| Compound | Symmetry | Functional | Result |
|---|---|---|---|
| MgVCrCuZnSn | #12 | r2SCAN | formation energy -0.09 eV atom⁻¹ |
| Mg4TeSe3 | #160 | r2SCAN+rVV10 | volume 27.8 Å3/atom |